| compound | space group | theory | formation energy per atom [eV atom⁻¹] |
|---|---|---|---|
| NpNaRb2F6 | P-1, no. 2 | r2SCAN meta-GGA | -3.39 |
| Pd6TiCa | P4/mmm, no. 123 | r2SCAN meta-GGA | -0.60 |
| Y2PtSi2 | P4/mbm | r2SCAN meta-GGA | -1.08 |
| Li4CuNi3O8 | C2/m | r2SCAN+U | -1.44 |
| La2SiN3 | Cmce | r2SCAN meta-GGA | -1.51 |
| Pm2CeRb3Se6 | C2/m, no. 12 | r2SCAN+rVV10 | -2.03 |
| NbGe | P212121 | r2SCAN meta-GGA | -0.39 |
| Co2KCsBr8 | P-1, no. 2 | r2SCAN+U+rVV10 | -0.92 |